We ran r²SCAN on Ir3Y2Si [P63/mmc, No. 194] and found that its electric field gradient V_zz at Ir is -23.5 ×10²¹ V/m², its η of the EFG at Ir is 0.88, its magnitude of e²qQ/h at the Ir site is 464 MHz and its Ir NQR frequency ν_NQR (highest line) is 260 MHz. We ran r²SCAN on AuPdMgBa [R3m, No. 160] and found that its electric field gradient V_zz at Au is 20.7 ×10²¹ V/m², its η of the EFG at Au is 0.00, its magnitude of e²qQ/h at the Au site is 273 MHz and its Au NQR frequency ν_NQR (highest line) is 137 MHz. When In2Au2Ag3 [C2/m, No. 12] is calculated with r²SCAN, the electric field gradient V_zz at Au is 4.34 ×10²¹ V/m², the η of the EFG at Au is 0.27, the magnitude of e²qQ/h at the Au site is 57.4 MHz and the Au NQR frequency ν_NQR (highest line) is 29.1 MHz. We ran r²SCAN+rVV10 on BeHgTe2 [Pna21, No. 33] and found that its electric field gradient V_zz at Hg is 3.84 ×10²¹ V/m², its η of the EFG at Hg is 0.57, its magnitude of e²qQ/h at the Hg site is 35.9 MHz and its Hg NQR frequency ν_NQR (highest line) is 18.9 MHz. When UAuFrSe3 [Cmcm, No. 63] is calculated with r²SCAN+rVV10, the electric field gradient V_zz at Au is -9.64 ×10²¹ V/m², the η of the EFG at Au is 0.02, the magnitude of e²qQ/h at the Au site is 128 MHz and the Au NQR frequency ν_NQR (highest line) is 63.8 MHz. We ran r²SCAN on Sc2AgAu [P4/mmm] and found that its electric field gradient V_zz at Au is 6.56 ×10²¹ V/m², its η of the EFG at Au is 0.00, its magnitude of e²qQ/h at the Au site is 86.8 MHz and its Au NQR frequency ν_NQR (highest line) is 43.4 MHz. We ran r²SCAN on Cu2Au2Ga [C2/c] and found that its electric field gradient V_zz at Au is -11.9 ×10²¹ V/m² and its η of the EFG at Au is 0.55. We ran r²SCAN on Au3Ag2Pt2 [C2/m, No. 12] and found that its electric field gradient V_zz at Pt is 1.28 ×10²¹ V/m² and its η of the EFG at Pt is 0.37. We ran r²SCAN+rVV10 on ZrAuBa2S5 [Cmc21, No. 36] and found that its electric field gradient V_zz at Au is -27.4 ×10²¹ V/m², its η of the EFG at Au is 0.60, its magnitude of e²qQ/h at the Au site is 363 MHz and its Au NQR frequency ν_NQR (highest line) is 192 MHz. When Y2Si [C2/m] is calculated with r²SCAN, the electric field gradient V_zz at Si is -2.73 ×10²¹ V/m² and the η of the EFG at Si is 1. When HgCaKCl5 [C2/c, No. 15] is calculated with r²SCAN+rVV10, the electric field gradient V_zz at Hg is -10.5 ×10²¹ V/m², the η of the EFG at Hg is 0.86, the magnitude of e²qQ/h at the Hg site is 98.1 MHz and the Hg NQR frequency ν_NQR (highest line) is 54.8 MHz. We ran r²SCAN on Pd8AuSi2 [Immm] and found that its electric field gradient V_zz at Au is 2.49 ×10²¹ V/m², its η of the EFG at Au is 0.09, its magnitude of e²qQ/h at the Au site is 32.9 MHz and its Au NQR frequency ν_NQR (highest line) is 16.5 MHz. When GaPtNiSc [P-3m1, No. 164] is calculated with r²SCAN, the electric field gradient V_zz at Pt is -20.2 ×10²¹ V/m² and the η of the EFG at Pt is 0.00. We ran r²SCAN on Ir2TaScLa [I-4m2, No. 119] and found that its electric field gradient V_zz at Ir is -21.3 ×10²¹ V/m², its η of the EFG at Ir is 0.60, its magnitude of e²qQ/h at the Ir site is 419 MHz and its Ir NQR frequency ν_NQR (highest line) is 222 MHz. When W4BiO12 [Fmmm, No. 69] is calculated with r²SCAN+U, the electric field gradient V_zz at Bi is 6.53 ×10²¹ V/m², the η of the EFG at Bi is 0.70, the magnitude of e²qQ/h at the Bi site is 66.6 MHz and the Bi NQR frequency ν_NQR (highest line) is 10.7 MHz. When Hg2PO3F [Ibam] is calculated with r²SCAN, the electric field gradient V_zz at Hg is -36.6 ×10²¹ V/m², the η of the EFG at Hg is 0.04, the magnitude of e²qQ/h at the Hg site is 342 MHz and the Hg NQR frequency ν_NQR (highest line) is 171 MHz. We ran r²SCAN on HgMgO2 [R-3m, No. 166] and found that its electric field gradient V_zz at Hg is -78.7 ×10²¹ V/m² and its η of the EFG at Hg is 0.00. When NbLaSi [P4/nmm, No. 129] is calculated with r²SCAN, the electric field gradient V_zz at La is -4.09 ×10²¹ V/m², the η of the EFG at La is 0.21, the magnitude of e²qQ/h at the La site is 20.4 MHz, the La NQR frequency ν_NQR (highest line) is 4.34 MHz, the electric field gradient V_zz at Nb is 0.93 ×10²¹ V/m² and the η of the EFG at Nb is 0.14. We ran r²SCAN on Zn5AgIr2Mg2 [P4/mbm, No. 127] and found that its electric field gradient V_zz at Ir is -10.7 ×10²¹ V/m² and its η of the EFG at Ir is 0.37. We ran r²SCAN on Ta6Nb5Pt [Immm] and found that its electric field gradient V_zz at Pt is 1.65 ×10²¹ V/m² and its η of the EFG at Pt is 0.12. When Ta2RhPt [I4/mmm] is calculated with r²SCAN, the electric field gradient V_zz at Ta is 1.38 ×10²¹ V/m², the magnitude of e²qQ/h at the Ta site is 106 MHz and the Ta NQR frequency ν_NQR (highest line) is 22.6 MHz. We ran r²SCAN on IrFeMn6 [P4/mmm, No. 123] and found that its electric field gradient V_zz at Ir is -4.90 ×10²¹ V/m², its η of the EFG at Ir is 0.46, its magnitude of e²qQ/h at the Ir site is 96.8 MHz and its Ir NQR frequency ν_NQR (highest line) is 50.0 MHz. When Au2NiMg4 [R-3m, No. 166] is calculated with r²SCAN, the electric field gradient V_zz at Au is -2.69 ×10²¹ V/m² and the η of the EFG at Au is 0.00. When Ag3Co2La8 [C2/m, No. 12] is calculated with r²SCAN, the electric field gradient V_zz at Co is 9.11 ×10²¹ V/m², the η of the EFG at Co is 0.30, the magnitude of e²qQ/h at the Co site is 92.5 MHz and the Co NQR frequency ν_NQR (highest line) is 19.6 MHz.